Calculated properties

scission of surface-bound AlH(CH3)2 into surface-bound AlH(CH3) and CH3 on the Al/Sc termination of Al3Sc(111) by rev-vdW-DF2 -> aluminum-carbon distance in the activated complex (bond being broken) 2.63 Å, rigid-slab imaginary frequency at the first-order saddle point, given as a positive number 152 cm-1, Bader charge on the adsorbate in the transition state (net) -0.93 e, zero-point energy correction to the forward activation energy 0.01 eV